Computed values

At the PET-OMat-S (machine-learned potential) level, V substituting for Mo in MoP2 (space group P63/mmc) (1 in 8) shows a substitution energy E_sub of -0.1 eV. According to GFN1-xTB (tight binding), orthorhombic TiW6 (space group Fmmm) has an average volume per atom of 17 Å³/atom. At the DFT (r2SCAN) level, a (010) slab of monoclinic Na6ZnGe2 (space group C2/m) (5.2 Å film) shows a workfunction of 2.2 eV. At the DFT-PBE level, a (010) slab of orthorhombic Y2O3 (space group Pccn) (6.1 Å film) shows an E_vac − E_VBM of 5.7 eV. At the DFT-PBE level, W2MoSi6 (space group Fmmm) shows a unit-cell parameter a of 4.562 Å, a cell parameter along the b axis of 7.869 Å, a cell length c of 13.68 Å, a volumetric mass density of 8.548 g/cm³, a mean nearest-neighbour (NN) spacing of 2.607 Å and a shortest interatomic distance of 2.598 Å. At the DFT-PBE level, cadmium on the yttrium site in tetragonal EuY2Se4 (space group I-42d) (1 in 8) shows a substitution energy E_sub of 3.4 eV. According to DFT (r2SCAN), a (100) slab of t-ZrO2 (7.2 Å film) has a mean nearest-neighbour (NN) spacing of 2.020 Å, an extent of the slab's atomic coordinates along the surface normal of 5.678 Å and a shortest interatomic distance of 2.005 Å. According to DFT-PBEsol, nitrogen on the oxygen site (3-fold site) in orthorhombic SrCu2O3 (space group Cmmm) (8.33% N) has an electronic DOS in a window of about ±0.4 eV centered on the Fermi energy of 0.342 states/eV per atom. At the r2SCAN+D3(BJ) level, a sheet of WSeS (space group C2/m) (2 layers) shows an EA of 3.8 eV. According to HSE06@PBE, a (010) slab of orthorhombic InGaAlAs3 (space group Imm2) (4.1 Å film) has an E_vac − E_VBM of 5.6 eV. According to DFT-PBEsol, Ge substituting for P (site 1 of 4) in PtSn3P2 (space group P1) (25% Ge) has an electronic DOS in a window of about ±0.4 eV centered on the Fermi energy of 0.298 states/eV per atom. At the DFT-PBEsol level, NbNiAl2 (space group I-4m2) shows a formation energy from the elements of -0.3 eV per atom.